Computed values

r2SCAN predicts that an O vacancy with added H near the interface of amorphous Al2O3 on amorphous In3GaZn2O8 (2.6 Å into the amorphous In3GaZn2O8 from interface 1) (remark: one site in one model; one charge is only metastable; the glass itself may hold the carrier; the passivant doesn't stay bonded at the defect; includes a wider rearrangement of the stack; its depth differs with its charge; the same calculation in HSE06 missed its lab check) has a +3/+1 CTL referenced to the VBM of amorphous In₃GaZn₂O₈ of 1.41 eV.
r²SCAN+rVV10//rev-vdW-DF2 gives the reaction CH3NCH* → CH2NCH* + H* on Si-terminated CoSi2(111) (remark: not checked against measurements) a reaction energy relative to isolated adsorbed species, without coadsorbate interactions of 0.55 eV.
r²SCAN on r²SCAN+rVV10 geometries gives one N2 molecule in hydrogenated amorphous silicon nitride (SiN:H) with 20% H (modelled as Si44N62H26) (at one cell's lowest site, centred 2.23 Å from the nearest atom of the undisturbed glass, closest contact N to H 2.23 Å) (remark: not checked against measurements; the glass is a bond-switching model; for the intact gas, which may also react with the glass) a gas insertion energy E_ins (w.r.t. the free gas, negative for binding) of 0.40 eV.
HSE06 gives a B atom occupying a Hf lattice site in HfZrO₄ (space group P2₁) (an ordered alloy) (remark: the carriers may be the host's own; a charge may not be stable; not checked against measurements) a maximum stable charge state, q_max of 3 e.
r²SCAN+rVV10 predicts that wurtzite Al0.75Sc0.25N with Si on 6.25% of the cation sites and compensating vacancies on 2.08% of the cation sites ((0001) film at +1% biaxial strain, one quasi-random Al32Sc12Si3N48 cell, single domain) (remark: not checked against measurements) has a piezoelectric constant e33 of 2.52 C/m², a piezoelectric constant e31 of -0.55 C/m², a piezoelectric constant e15 of -0.20 C/m² and a piezoelectric stress constant e31,f of a clamped thin film of -1.90 C/m².
RPBE gives MeSH adsorbed on bare NiSi(010), in the setting Pnma, whose b is the shortest axis (coverage 0.89 per nm², intact) (remark: not checked against measurements; the thin slab distorts; the surface is metastable, as it has a lower form; at best metastable, as a reacted form is lower in r2SCAN+rVV10) an Ead (negative values indicate attraction to the surface) of -0.43 eV.
rev-vdW-DF2 predicts that the CH₃NH₂ adsorbate on Ni(111) has a ΔE_ZPE upon adsorption of 0.08 eV, a q_ads (Bader) of 0.13 e, a ΔWF on adsorption, 0.85 nm² per adsorbate of -1.18 eV and a highest unscaled harmonic adsorbate frequency ω_max of 3381 cm-1.
LAK with a full core hole on r²SCAN geometries predicts that an O atom (neighbours Zn at 1.91 Å (which has 4 O), Zn at 1.93 Å (4 O), In at 2.09 Å (6 O)) in amorphous InGaZnO_x (In/Ga/Zn molar ratio 1/1/2) (defect-free, quenched sample 3, 1 eV broadening, energy scale calibrated to ZnO's measured peak) (remark: such values missed their lab check; a learned potential made the glass) has an O K-edge absorption onset at a cross section of 0.25 Mb of 531.80 eV, an E_centroid (O K-edge XAS, 528–548 eV) of 538.02 eV, an O K-edge XAS peak position (1st of 2 peaks) of 534.2 eV and an E_peak (O K-edge XAS, 2nd of 2 peaks) of 537.3 eV.
r²SCAN+rVV10 predicts that a zero-bias MIM junction of FE Hf₀.₅Zr₀.₅O₂(001) (Pca2_1) with W(110) on both sides (8 cation planes thick, ordered alloy, bcc W strained to fit the film, abrupt single-domain model, polarization counted from cubic fluorite, with 1/2 O removed for each outermost cation at its top interface) (remark: not checked against measurements; such voltages were far off in lab checks, mostly with the wrong sign) has a built-in potential at zero displacement field (top minus bottom electron barrier) of -0.39 V.
ωB97M-V//r²SCAN+rVV10 predicts that C₂H₆ on mono-F-terminated Si(100)-(2×1), both dimer atoms carrying one F each (coverage 0.85 per nm², intact) (remark: not checked against measurements) has an Ead (negative values indicate attraction to the surface) of -0.20 eV.
RPBE + Boltzmann transport predicts that SrPd₅ (space group P6/mmm) (remark: the same calculation in r2SCAN missed its lab check) has an a-axis electron mean free path at 295 K, ρλ/ρph of 5.59 nm, an electron mean free path in the c direction at 295 K, as the ρλ product over the electron-phonon resistivity of 4.07 nm, a current-weighted electron mean free path along the a axis at 295 K of 6.87 nm and a λe along c (current-weighted, T = 295 K) of 4.70 nm.
scalar-relativistic PBE0 predicts that the isolated neutral Mg–P diatomic system (lowest electronic state found, relative to the separate atoms) (remark: not checked against measurements) has an interaction energy at a separation of 0.125 Å of 9277.4 eV, an interaction energy at a separation of 0.15 Å of 6838.4 eV, an interaction energy at a separation of 0.2 Å of 4025.4 eV, an interaction energy at a separation of 0.25 Å of 2532.4 eV, an interaction energy at a separation of 0.3 Å of 1686.0 eV and an interaction energy at a separation of 0.35 Å of 1183.4 eV.
LC-ωPBE gives an unsaturated bond on a Si atom bonded to three C atoms, close to the interface of Al₂O₃ on 4H-SiC(0001) (0.8 Å into the 4H-SiC from interface 1, the Si face, (0001), of 4H-SiC against Al2O3, total charge 0, reaction: Si• + HF → Si-F + H) (remark: one path at one site in one model; a route with other bond changes is lower; not checked against measurements) a TS energy referenced to the separated reactants, neutral dangling bond and gas-phase HF of 0.75 eV.
LAK on r²SCAN geometries gives a Ga atom (bonded to 4 O; 3.98 Å from the defect) at interstitial H (charge -1; as H on metal; nearest metals Ga at 1.6 Å, Ga at 2.2 Å, Ga at 2.5 Å, Ga at 2.6 Å and Ga at 3.2 Å) in amorphous Ga2O3 (remark: such values missed their lab check; a learned potential made the glass; usually not the lowest form at this charge; includes a lasting rearrangement of the glass) a NQCC C_Q for Ga-71 of 26.4 MHz.
HSE06 ΔSCF on r²SCAN+rVV10 geometries gives a Ga atom (bonded to 3 O of the surface) of the adsorbed product of the step O-H* + (O)2GaEt* → (O)3Ga* + C2H6 (earlier: GaEt3 binds at O-H and loses Et as C2H6, then the grafted group loses Et as C2H6 to another O-H) on a-SiO₂ with OH coverage of 4.1 nm⁻² (coverage 0.69 per nm²) (remark: its lab check passed, but had no case like this; one small patch, and a learned potential made the glass; the surface is metastable, as it has a lower form; its calibration, in a metal, may not carry over; the product may have lower forms) a Ga 2p3/2 core-electron binding energy (CEBE) from the adsorbate-free substrate's vacuum level on a scale anchored to one measured line of 1125.42 eV.
transition-state theory on PBE0-D3(BJ) predicts that the gas-phase reaction Mo(NEt2)6 → Mo(NHEt)(NEt2)5 + C2H4 (remark: not checked against measurements; a species has a lower, rearranged form) has a log10 of the high-pressure-limit rate constant in s⁻¹ at 200 °C of -15.8, a log10 of the high-pressure-limit rate constant in s⁻¹ at 300 °C of -10.6 and a log10 of the high-pressure-limit rate constant in s⁻¹ at 400 °C of -7.0.
HSE06 gives the H-O pair (Hᵢ–O(C)) in 4H-SiC (space group P6₃mc) (in its lowest form at each charge) (remark: not checked against measurements) a ΔE_form at ε_vol = -1.5% (hydrostatic), q = +1, EF at VBM of 74 meV, a ΔE_form at ε_vol = +1.5% (hydrostatic), q = +1, EF at VBM of -75 meV, an E_form(ε_biax = -2%) − E_form(ε_biax = 0), (001) plane, q = +1, EF = EV of 249 meV, a change in defect formation energy at -1% strain under uniaxial stress along [100] for charge state +1, most favorable orientation, Fermi level at the VBM of 38 meV and a change in defect formation energy at +1% strain under uniaxial stress along [100] for charge state +1, most favorable orientation, Fermi level at the VBM of -113 meV.
ωB97M-V without VV10//ωB97X-D3(BJ) predicts that gaseous SiMe2F (name: fluorodimethylsilicon) (remark: not checked against measurements) has a mean static electronic polarizability ⟨α⟩ of 8.47 Å3.
LAK on r²SCAN+rVV10 geometries predicts that bromine-doped 2H-WS₂ (P63/mmc) at a doping concentration of 2.3×10²¹ cm⁻³ (6.25% of S sites) (bulk layered crystal, periodic array of neutral dopants, at the undoped r2SCAN+rVV10 lattice, no spin-orbit coupling) (remark: not checked against measurements) has an energy of the conduction valley at 0.25 of the way from K to H relative to the band edge (undoped host) of 0.162 eV and a change on doping in the energy of the conduction valley at 0.25 of the way from K to H relative to the band edge of 0.251 eV.
r²SCAN+rVV10 gives TMA on the clean TiN(100) surface (coverage 0.86 per nm², intact) (remark: this method missed its lab check; counts from the monomer, though the vapour can be largely dimers) an Ead (negative values indicate attraction to the surface) of -2.15 eV.
DLPNO-CCSD(T)/CBS//B3LYP-D4 plus ωB97M-V/SMD solvation with no outer waters predicts that the reaction of [In(H₂O)₆]³⁺ with HO₂⁻ in water to give [In(HO₂)(H₂O)₅]²⁺ and H₂O (ligand, in any protonation state: peroxide) (remark: the same calculation in ωB97M-V/SMD missed its lab check; the method's mean absolute error on like measurements is 9.5 log units) has a log10 K_assoc at T = 25 °C of 19.0.
ωB97X-D3(BJ) gives gaseous PMe2(NHtBu)⁺ (doublet, cation of: (tert-butylamino)dimethylphosphine) a Hirshfeld partial charge on phosphorus of 0.42 e, a stockholder (Hirshfeld) charge on each methyl ligand of 0.14 e, a Hirshfeld charge on the tert-butylamido ligand of 0.30 e, a Hirshfeld ρs(P) of 0.54, a Hirshfeld spin population of each methyl group bound to the central atom of 0.1 and a Hirshfeld spin population on the tert-butylamido ligand of 0.29.
r2SCAN predicts that B on P's site in zinc-blende InP (space group F-43m) (charge -2) has an off-center displacement of B of 0.00 Å.
HSE06 ΔSCF on r²SCAN+rVV10 geometries predicts that a Si atom (bonded to 3 C and N) of intact adsorbed SiMe3(NMe2) on pristine AlN(101̄0) (coverage 1.08 per nm²) (remark: its lab check passed, but had no case like this; at best metastable, as a reacted form is lower) has a Si 2p3/2 core-electron binding energy (CEBE) from the adsorbate-free substrate's vacuum level on a scale anchored to one measured line of 106.17 eV.
HSE06-D3//r²SCAN+rVV10 predicts that AlCl₃-adsorbed slab of hydroxylated tetragonal SrTiO₃(001), SrO-ended, with 3.3/nm² OH bridging pairs of Sr and 3.3/nm² lattice OH (coverage 0.83 per nm², intact) (remark: not checked against measurements; the real surface's reconstruction is left out; the surface is metastable, as it has a lower form) has an E(adsorbate/surface) − E(surface) − ½E(Al₂Cl₆) of -3.80 eV.
DD-PBE0 on HSE06 geometries predicts that O on N's site next to a vacancy of Ga in wurtzite GaN (space group P63mc) (charge -1, spin 1/2, about C1 symmetry, nucleus: N with 4 Ga at 1.94 to 1.96 Å, 2.97 Å from the atom with the most spin) has an isotropic ¹⁴N hfcc of 4.08 MHz, a nitrogen-14 anisotropic hyperfine parameter (A∥ − a)/2 of 2.05 MHz, a quadrupolar coupling constant CQ for nitrogen-14 of -0.07 MHz and an integrated spin magnetization in the atom's Voronoi volume of 0.036 electrons.
CCSD(T)//ωB97X-D3(BJ) gives the NH₂⁺ + SnCl + 2e⁻ fragmentation channel of gas-phase SnCl(NH₂) under electron impact (remark: not checked against measurements) a thermodynamic threshold energy at 0 K of 14.41 eV.
HSE06 predicts that the N-N pair (N(O)–N(O)) in hexagonal La₂O₃ (in its lowest form at each charge) (remark: not checked against measurements) has a ΔV_rel (q = +3, EF = EV) of 15.4 Å3 and a V_rel (q = +3, EF = CBM) of 17.9 Å3.
r²SCAN+rVV10//rev-vdW-DF2 predicts that N₂* ⟶ 2 N* on NiSi₂(111) with Si termination (remark: the same calculation in rev-vdW-DF2 missed its lab check; the surface itself rearranges; a much lower path may exist) has an intrinsic activation energy of the surface step, from the adsorbed reactant of 3.17 eV and a transition-state energy relative to the gas-phase reactant of 3.08 eV.
ωB97M(2)//PBE0-D3(BJ) gives the gas-phase reaction GaMe3 + HF → GaMe2F + CH4 (remark: not checked against measurements; the barrier from the reactants' complex may be much higher) a one-step enthalpic barrier at 298 K, measured from the isolated reactants of 17.1 kJ/mol.
transition-state theory on r²SCAN+rVV10 gives the reaction O-H* + Hf(NMe2)4 → O-Hf(NMe2)3* + HNMe2 (Hf(NMe2)4 = tetrakis(dimethylamido)hafnium) at a full inhibitor layer of 2,2,6,6-tetramethyl-3,5-heptanedione (enol) (bound by Hthd + OH* → C11H19O2* + H2O; 1.7 per nm²) on amorphous HfO₂ with 6.7×10¹⁴ OH/cm² (1.19 nm² cell, gas at 10 Pa) (remark: not checked against measurements; a surface atom is drawn up, over an unknown barrier; an unconfirmed saddle; one patch of a glass that a learned potential made; with estimated vibrations) an Arrhenius parameter Ea for the rate constant from the adsorbed state at 250 °C of 1.83 eV, a log10 A (s⁻¹), reaction from the adsorbed state, 250 °C of 9.9, a log10(k/s⁻¹) from the adsorbed state at 250 °C of -7.7, a log10 kr (reverse reaction, kr in s⁻¹) at 250 °C of 9.2 and a log10 γ (γ = reaction probability per collision) at 250 °C of -21.6.
detailed balance with unit sticking on RPBE//rev-vdW-DF2 predicts that TiI₄/Ti₅Si₃(0001) with mixed Si/Ti termination (remark: the same calculation in rev-vdW-DF2 missed its lab check on binding energies; its magnetic state may differ from rev-vdW-DF2's; the program warned about an electronic state; some starts fell apart, so it may be short-lived) has a log10 of the rate constant for desorption in s⁻¹ at 200 °C of 0.8, a log10 of the rate constant for desorption in s⁻¹ at 300 °C of 3.7 and a log10 of the rate constant for desorption in s⁻¹ at 400 °C of 5.7.